First-principles data

- half-Heusler TbNiBi: PBEsol Voigt–Reuss–Hill shear modulus 51.02 GPa, VRH-averaged elastic modulus E 128.0 GPa, elastic stiffness coefficient c11 179.2 GPa, elastic stiffness coefficient c12 40.55 GPa, elastic stiffness coefficient c44 41.48 GPa, highest spin magnetic moment among all atomic sites 5.883 μB